HSE06 hybrid DFT gives Cu₃Sn (space group P6₃/mmc, hexagonal) (-2% biaxial strain in the (0001) plane) (remark: without LO-TO splitting) a top optical phonon of 211 cm⁻¹.

GGA-PBEsol gives LiSrIrH6 (space group F-43m) (remark: without LO-TO splitting) a top optical phonon of 2034 cm⁻¹.

GGA-PBEsol predicts that PbS₂Se₂Zn₃ (space group Pm, monoclinic) (remark: without LO-TO splitting) has a top optical phonon of 324 cm⁻¹.

r2SCAN meta-GGA predicts that Rb2CdF4 (space group I4/mmm) (+1.6% biaxial strain in the (001) plane) (remark: without LO-TO splitting) has a top optical phonon of 386 cm⁻¹.